{"formula": "Sr2IrBiO6", "sg": "P-1", "xc": "MACE-MPA-0 (machine-learned potential)", "remark": "not the ground state", "ΔEf [eV per atom]": -1.90}
{"formula": "Co3Ir", "sg": "Immm", "xc": "MACE-MPA-0 (machine-learned potential)", "ΔEf [eV per atom]": 0.14}